Simulation summary

Compound  Case  Method  Remark  Log10 of the rate constant of molecular desorption in s⁻¹ (150 °C)
methylated a-SiO2 (SiOCH model) with 2.8 Si-CH3 and 1.4 OH per nm²  tricarbonyl(2,3-dimethylbutadiene)ruthenium adsorbed on a full inhibitor layer of bis(dimethylamino)dimethylsilane (bound by SiMe2(NMe2)2 + H* → SiC4H12N* + C2H7N; 0.7 per nm²), A = 1.45 nm² per cell  transition-state theory on r²SCAN+rVV10  not checked against measurements; one patch of a glass that a learned potential made; the slab may have a lower form; with estimated vibrations  12.5
Ru(0001) (clean surface)  (cyclopentadienyl)tris(dimethylamido)hafnium adsorbed on a full inhibitor layer of ethanethiol (bound by EtSH → C2H5S* + ½ H2; 6.3 per nm²), A = 1.57 nm² per cell  transition-state theory on r²SCAN+rVV10  not checked against measurements; with estimated vibrations  11.8